DFT results

| compound | space group | system | functional | result |
|---|---|---|---|---|
| molybdenum mononitride | P31c | O on the N site (O_N) (site 2 of 2), site fraction 1/16 | LDA | a-axis length 5.646 Å; c-axis lattice parameter 5.609 Å; average nearest-neighbor distance at the 6-coordinate dopant site 2.204 Å; atomic volume change ΔΩ/Ω_0 0.138 % |
| Na₃YIn₂S₆ | C2/m | - | LDA | E_form -1.34 eV atom⁻¹ |
| wurtzite CdS | P63mc | (10-10) surface, 7.3 Å film | Stillinger-Weber (force field) | surface energy 0.80 J/m^2 |
| cubic nickel diarsenide | - | (001) surface, slab thickness = 8.7 Å | PBE | surface energy 0.67 J/m^2 |